DFT results

crystal, space group, case, method, remark, result
Sc3RuPt2, P4/mmm, -, PET-OMAD-S (machine-learned potential), -, compression modulus 141 GPa
cubic Cs2KIrO6, "Fm-3m, No. 225", "chlorine substitutional on oxygen, substituted fraction x = 1/24", r²SCAN, -, ⟨d_NN⟩ at the dopant site 2.540 Å; ΔV_atom/V_atom 4.778 %
MgHg2SSe2, Cmc21, "(100) surface, 12.7 Å film", GGA-PBEsol, -, surface energy σ 0.19 J m⁻²
Sc2GaAl2N5, R-3m, "Ge substituting for Ga, 1 in 4", LDA, doubtful: it includes the strain energy of another functional's geometry, substitution energy E_sub 1.26 eV
tetragonal HfZr4N5, "I4/mmm, No. 139", -, BLYP, -, formation energy -1.92 eV/atom
orthorhombic SrAuZn2Ge, "Fmm2, No. 42", -, MACE-MPA-0 (machine-learned potential), -, cell volume per atom 21.2 Å³/atom
Ti3MoNi2, P4/mmm, "(110) surface, 6.6 Å film", r²SCAN, -, surface energy σ 2.16 J m⁻²
monoclinic BaPt2AsSb (010) surface, "P2_1/m, No. 11", t_film = 6.9 Å, MVS, doubtful: the cell's symmetry or starting geometry may have kept it from a lower structure, N(E) within ~0.2 eV of E_F 0.573 states/eV per atom
L12 TiCo3 (311) surface, -, t_film = 6.4 Å, GGA-PBEsol, -, magnetic moment per atom 0.76 μ_B/atom
rhombohedral Mg2Cd3SeTe4, "R3m, No. 160", -, HSE12, -, calculated E_g^dir 1.739 eV
tetragonal Ta5Rh4Pd (110) surface, "P4/mmm, No. 123", t_film = 8.0 Å, r²SCAN+SOC, -, work function 4.43 eV
monoclinic EuLaI4, "C2/c, No. 15", "strontium substitutional on europium, substituted fraction x = 1/4", r²SCAN, -, substitution energy E_sub -0.22 eV